- TaNbV2O10 (Pm): MACE-MPA-0 (machine-learned potential) (remark: without LO-TO splitting) highest-frequency Γ mode without LO–TO splitting 914 1/cm
- AlGaNP (#156): PET-MAD-S 1.6 (machine-learned potential) (remark: without LO-TO splitting) highest-frequency Γ mode without LO–TO splitting 575 1/cm